v2-sregTM gives the (110) surface plane of Pt₅In₂ (Cccm) (11.9 Å film) a work function of 4.8 eV.
SCAN+rVV10 predicts that a neutral silver monovacancy (VAg) in La₂AgAl₇ (P4mm) (40-atom cell, from the pure elements) (remark: doubtful: it includes the strain energy of another functional's geometry) has a formation energy of 1.6 eV.
TM gives a silver-on-copper substitution (AgCu) in HCuOF (P2₁/c) (1 in 8) (remark: doubtful: the moment doesn't fit the electron count, so bands are partly filled on this k-mesh) a net spin moment of the cell of 1.016 μB and a largest spin moment on one atom of 0.671 μB.
DFT-LDA predicts that the (100) surface plane of WRh (Pmma) (8.8 Å film) (remark: doubtful: it includes the strain energy of another functional's geometry) has a surface energy of 2.9 J/m2.
r2SCAN+rVV10 predicts that a neutral copper antisite on the nickel site (CuNi) (6-fold site) in CuCo₃Ni₂S₈ (R3m) (28-atom cell, from the pure elements) (remark: doubtful: it includes the strain energy of another functional's geometry) has a formation energy of 1.2 eV.
r²SCAN gives the (010) surface plane of AgCu₃Au₄Sn₄ (C2/m) (13.1 Å film) a mean distance to the nearest neighbour of 2.726 Å, a distance between the film's outermost nuclei of 10.86 Å and a shortest distance between two atoms of 2.638 Å.
PBEsol+DMFT predicts that V₅Co₈ (R-3m) has a largest lasting moment of a d shell in the paramagnet of 0.554 μB, a largest instantaneous moment of a d shell of 1.897 μB and a mass enhancement of the quasiparticles of 1.585.
r²SCAN gives the (110) surface plane of Rh₃NiGa₂ (P4/mmm) (6.3 Å film) a mean distance to the nearest neighbour of 2.514 Å, a distance between the film's outermost nuclei of 4.473 Å and a shortest distance between two atoms of 2.475 Å.
HISS gives a (100) film of Rh6CoPt2 (about 11 Å thick (on the ordered crystal's own axes), with Ir for the outermost Rh) (remark: doubtful: the cells may be in different spin or electronic states, so their differences needn't come from the stated change) a magnetic moment of 1.3 μB/atom.
HSE gives the (11-20) surface plane of Cd₃HgTe₄ (P3m1) (11.5 Å film) a calculated band gap of 1.9 eV. Experiment gives Cd0.75Hg0.25Te (alloy, F-43m) an optical gap of 1.03 eV (film, electrodeposited, annealed at 300 C, optical absorption).
GGA-PBEsol predicts that a neutral Si vacancy in Mg2GeSiO6 (P21/c) (40-atom cell) has a net spin moment of the cell of 4 μB and a largest spin moment on one atom of 0.410 μB.
SevenNet-l3i5 (machine-learned potential) gives a fluorine-on-oxygen substitution (FO) in YAsO (Cm) (1 in 10) (remark: doubtful) a substitution energy of -0.3 eV.
SCAN gives the neutral bismuth self-interstitial (Biᵢ) in InBi₂Te₄ (R-3m) (28-atom cell, from the pure elements) (remark: doubtful: it includes the strain energy of another functional's geometry) a formation energy of 1.4 eV.
HSE predicts that the (100) surface plane of Ag₄Cu₃ (C2/m) (9.4 Å film) has a work function of 4.3 eV.
HSE predicts that the (100) surface plane of NaAg₂AsO₄ (I-42m) (9.9 Å film) has a calculated band gap of 2.1 eV.
AM05 gives Co₃PdNi₆ (P2₁/m) a magnetic moment of 0.9 μB/atom.
GGA-PBEsol predicts that the (11-20) surface plane of TaNbN₂ (P-6m2) (7.3 Å film) has a surface energy of 3.3 J/m2.
r²SCAN gives Sr₃SeTe₂ (P-3m1) a hole mass (harmonic mean over directions) of 0.431 m_e.
rVV10 predicts that the (111) surface plane of Sr₂RuH₆ (Fm-3m) (13.0 Å film) has a calculated band gap of 2.1 eV.
GGA-PBEsol predicts that the (100) surface of SmMnSi (P4/nmm) (3.9 Å film) has a work function of 2.9 eV.
DFT-LDA predicts that a gallium-on-zinc substitution (GaZn) in CoPtZn₂ (Fm-3m) (1 in 16) (remark: doubtful: it includes the strain energy of another functional's geometry) has a substitution energy of -0.5 eV.
r2SCAN+rVV10 predicts that a germanium-on-nickel substitution (GeNi) in ZrNi₂Si₂ (I4/mmm) (1 in 10) has a substitution energy of 2.1 eV.
GGA-PBEsol predicts that Cr₂As (P4/nmm) (remark: doubtful) has a density of states within about 0.2 eV of the Fermi level of 0.697 states/eV per atom, a spin polarisation near the Fermi level of -38.78 % and a largest spin moment on one atom of 1.357 μB. Experiment gives it an ordered moment of 1.34 μB (Cu2Sb type, for Cr, site M(II)).
GGA-PBEsol predicts that an antimony-on-phosphorus substitution (SbP) in Y₄PSe₂S (P2/m) (1 in 4) has a density of states within about 0.4 eV of the Fermi level of 0.386 states/eV per atom.
GGA-PBEsol gives Mo₃InS₃ (P6₃/m) a bulk modulus of 43 GPa.
r²SCAN predicts that a cobalt-on-nickel substitution (CoNi) in Pd₇Ni (Fm-3m) (1 in 4) (remark: doubtful) has a net spin moment of the cell of 14.8 μB.
r²SCAN predicts that a neutral platinum monovacancy (VPt) (site 3 of 3) in Pt₅Ag₃ (Cmmm) (32-atom cell, Pt-rich) has a formation energy of 1.0 eV.
r2SCAN+rVV10 gives Y₃Rh₂In (P4/mmm) a density of states within about 0.2 eV of the Fermi level of 0.492 states/eV per atom.
MACE-MPA-0 (machine-learned potential) predicts that the (010) surface of Li5NBr2 (Immm) (12.0 Å film) has a surface energy of 0.3 J/m2.
HSE gives a film, in (100) orientation, of Ru₅Rh (about 12 Å thick ({10-11} on the underlying hexagonal axes), with Ni for the outermost Ru) a work function of 4.9 eV.
SevenNet-l3i5 (machine-learned potential) predicts that Rb₂MgCdF₆ (Fm-3m) has a volume of 16 Å³/atom.
vdW-DF-C09 predicts that Na2CdBr2Cl2 (Cmmm) has a transverse speed of sound in a polycrystal of 1.810 km/s and an elastic Debye temperature of 202.2 K.